Calculated properties

crystal	case	theory	remark	result
reaction CH₃OH* → CH₂OH* + H* on Ru(0001) precovered with 0.6 p-cymene per nm²	1.59 nm² cell, cymene: p-cymene	harmonic transition-state theory on rev-vdW-DF2	this method missed its lab check on clean surfaces' barriers; any barrier to entering the layer is left out	log10 γ (reaction probability per gas-phase collision with the surface, no blocking by the layer, 300 °C) -3.2
reaction Ni(EtCp)2* → Ni(cyclo[C(CHCH3)CHCHCHCH])(EtCp)* + H* on Ni/Si-terminated NiSi(111) precovered with 3.9 CH3 per nm²	surface cell area 1.54 nm²	harmonic transition-state theory on RPBE//rev-vdW-DF2	any barrier to entering the layer is left out; may be too fast, as any rise to the separated fragments isn't counted	log10 γ (reaction probability per gas-phase collision with the surface, no blocking by the layer, 300 °C) -17.1
reaction MoCp(CO)2(NO)* → Mo(cyclo[CCHCHCHCH])(CO)2(NO)* + H* on Mo(110) precovered with 4.6 NH per nm²	surface cell area 1.75 nm²	harmonic transition-state theory on RPBE//rev-vdW-DF2	the barrier may be far too high, as the path may not begin at the reactant's lowest pose; may be too fast, as any rise to the separated fragments isn't counted	log10 γ (reaction probability per gas-phase collision with the surface, no blocking by the layer, 300 °C) 0.0
reaction C6H6* → cyclo[CCHCHCHCHCH]* + H* on Si-terminated tetragonal WSi2(112) precovered with 14.5 Si per nm²	surface cell area 1.24 nm²	harmonic transition-state theory on RPBE//rev-vdW-DF2	the search may have missed a lower arrangement of the layer	log10 γ at 300 °C, γ = reaction probability per gas-surface collision -11.1
reaction Ir(cod)(Cp)* → Ir(Cp)* + cod* on Ir(211) precovered with 7.7 NH per nm²	1.82 nm² cell, cod: 1,5-cyclooctadiene	harmonic transition-state theory on rev-vdW-DF2	this method missed its lab check on clean surfaces' barriers; DFT didn't follow the whole path; may be too fast, as any rise to the separated fragments isn't counted	log10 γ (reaction probability per gas-phase collision with the surface, no blocking by the layer, 300 °C) -16.4
the reaction SiH2I2* → SiH2I* + I* on Co/Si-terminated CoSi(100) precovered with 3.2 Me-amd per nm²	1.56 nm² cell, Me-amd: N,N'-dimethylacetamidinate	harmonic transition-state theory on rev-vdW-DF2	this method missed its lab check on clean surfaces' barriers; the layer has a lower arrangement that the search missed; the saddle has no imaginary mode on a rigid slab; any barrier to entering the layer is left out; the saddle is mainly another motion than the bond's breaking	log10 γ (reaction probability per gas-phase collision with the surface, no blocking by the layer, 300 °C) -3.4
reaction Mo(N(CH3)2)4* → Mo(N(CH3)2)3* + N(CH3)2* on Si-terminated tetragonal MoSi2(112) precovered with 4.8 I per nm²	surface cell area 1.65 nm²	harmonic transition-state theory on RPBE//rev-vdW-DF2	the surface itself rearranges; the layer rearranges into a higher form than its reference, and a lower one may exist; any barrier to entering the layer is left out; only an estimate, as no saddle converged; may be too fast, as any rise to the separated fragments isn't counted	log10 γ (reaction probability per gas-phase collision with the surface, no blocking by the layer, 300 °C) -33.0
reaction Pt(CH3)2(CO)2* → Pt(CH3)2(CO)* + CO* on Si-terminated PtSi(011) (axes b < a < c) precovered with 3.8 N(CH3)2 per nm²	surface cell area 1.58 nm²	harmonic transition-state theory on RPBE//rev-vdW-DF2	may be too fast, as any rise to the separated fragments isn't counted	log10 γ (reaction probability per gas-phase collision with the surface, no blocking by the layer, 300 °C) -23.3
the reaction AlCl3* → AlCl2* + Cl* on Al-terminated RuAl(100) precovered with 13.0 F per nm²	1.07 nm² cell	harmonic transition-state theory on RPBE//rev-vdW-DF2	the barrier may be too high, as the path starts above the reactants' lowest state; the saddle has no imaginary mode on a rigid slab; the surface itself rearranges; the layer rearranges into a higher form than its reference, and a lower one may exist; any barrier to entering the layer is left out; may be too fast, as any rise to the separated fragments isn't counted	log10 γ (reaction probability per gas-phase collision with the surface, no blocking by the layer, 300 °C) -9.1
the reaction Rh(MeCp)(chd)* → Rh(cyclo[C(CH2)CHCHCHCH])(chd)* + H* on Rh(111) precovered with 5.7 NH per nm²	1.57 nm² cell, chd: 1,3-cyclohexadiene	harmonic transition-state theory on rev-vdW-DF2	this method missed its lab check on clean surfaces' barriers; the barrier may be far too high, as the path may not begin at the reactant's lowest pose; any barrier to entering the layer is left out; may be too fast, as any rise to the separated fragments isn't counted	log10 γ (reaction probability per gas-phase collision with the surface, no blocking by the layer, 300 °C) -5.9
elementary step TiF₄* → TiF₃* + F* on Al₃Ti(110) (Al termination) with C₂H₅ pre-adsorbed at 5.7 per nm²	surface cell area 1.4 nm²	harmonic transition-state theory on RPBE//rev-vdW-DF2	the barrier may be too high, as the path starts above the reactants' lowest state; the saddle has no imaginary mode on a rigid slab; the layer rearranges into a higher form than its reference, and a lower one may exist; any barrier to entering the layer is left out; may be too fast, as any rise to the separated fragments isn't counted	log10 γ (reaction probability per gas-phase collision with the surface, no blocking by the layer, 300 °C) -24.9
SiH₃CH₃(ads) → CH₃(ads) + SiH₃(ads) on Si-terminated TiSi₂(111) (C54 phase) precovered with 4.4×10¹⁴ CH₃CH(CH₃)O per cm²	surface cell area 1.36 nm²	harmonic transition-state theory on rev-vdW-DF2	this method missed its lab check on clean surfaces' barriers; the layer has a lower arrangement that the search missed; the surface itself rearranges; counts from the reactant's rearranged layer; the top may be too high, as its layer is in a higher form than the reactant's; the search may have missed a lower arrangement of the layer	log10 γ (reaction probability per gas-phase collision with the surface, no blocking by the layer, 300 °C) -20.5